crystal  functional  remark  result
single S interstitial in the interior of a freestanding, 2% biaxially compressed 2H-MoS2 monolayer  HSE06  the same atoms are lower as another defect; not checked against measurements  q = 0 formation energy w.r.t. α-S 7.60 eV; formation energy at q = 0 under molybdenum-rich conditions 9.04 eV; formation energy at q = 0 under sulfur-rich conditions 7.60 eV
Ru adsorbed on free-standing single-layer 2H-MoTe2  HSE06  the same atoms are lower as another defect; a hybrid suits the metal reservoir poorly; not checked against measurements  q = 0 formation energy w.r.t. hcp Ru 3.42 eV